We ran PET-OMat-S+D3(BJ) (machine-learned potential) on defect stannite ZnGa2S4 and found that its formation energy from the elements is -0.83 eV atom⁻¹.
When LaPdGeN (P4/nmm) is calculated with optPBE-vdW, the formation energy from the elements is -0.97 eV atom⁻¹.